First-principles data

According to MACE-MPA-0 (machine-learned potential), a (0001)-oriented Y<sub>2</sub>Pt<sub>6</sub>P surface (space group No. 166) (11.3 Å film) has a surface energy γ of 0.93 J/m². According to r2SCAN, Ag<sub>3</sub>TaSe<sub>2</sub>Te<sub>2</sub> (space group No. 35) has an a of 8.692 Å, a cell parameter along the b axis of 9.234 Å and a lattice parameter c of 6.325 Å. According to HSE06+D3(BJ), an isolated sheet of Nb<sub>2</sub>Sn<sub>3</sub>S<sub>10</sub> (space group No. 12) (2 layers) (remark: doubtful: differences from other cells or methods may come from unequal k-meshes, smearings or other settings) has a calculated band-gap energy of 0.43 eV. At the AM05 level, a substitutional germanium impurity at the silicon site (Ge<sub>Si</sub>) in Fe<sub>2</sub>Al<sub>3</sub>Si (space group No. 227) (1 in 4) (remark: doubtful: it includes the strain energy of another functional's geometry) shows a substitution energy of 1.02 eV. At the PBEsol+DMFT level, a substitutional gallium impurity at the platinum site (Ga<sub>Pt</sub>) in IrCo<sub>2</sub>Pt (space group No. 129) (1 in 8) shows a maximum long-time d-shell magnetic moment in the paramagnetic phase of 0.887 Bohr magnetons and a maximum short-time (τ = 0) d-shell moment of 1.683 Bohr magnetons. According to HSE06, a neutral vacant carbon site (Va<sub>C</sub>) (next to 5 Nb and 1 Ta) in ordered Ta<sub>0.5</sub>Nb<sub>0.5</sub>C (space group No. 129) (32-atom cell) has a mean density of states in a window of roughly ±0.4 eV centred on E<sub>F</sub> of 0.258 states/eV per atom. According to r2SCAN, Co<sub>3</sub>NiAg<sub>2</sub>Sb<sub>8</sub> (space group No. 8) (remark: doubtful: it includes the strain energy of another functional's geometry) has a formation energy of 0.04 eV atom⁻¹. At the PET-OMat-S (machine-learned potential) level, ZrNb<sub>2</sub>CN<sub>2</sub> (space group No. 164) shows a K<sub>0</sub> of 246 GPa. According to PBEsol+SOC, Ni<sub>7</sub>Ru (space group No. 187) has a magnetic moment per atom of 0.62 Bohr magnetons per atom. According to PBEsol, Sr8Si3GeO16 (space group P1) has a conduction-band effective mass of 0.44 mₑ. At the rev-vdW-DF2 level, an isolated sheet of Hf<sub>3</sub>SnSe<sub>8</sub> (space group No. 10) (2 layers) shows an electron work function of 5.97 eV. According to PET-MAD-S 1.6 (machine-learned potential), a (11-20)-oriented ordered Hf<sub>2</sub>In<sub>0.5</sub>Ga<sub>0.5</sub>N surface (space group No. 187) (4.8 Å film) has a surface energy γ of 1.93 J/m².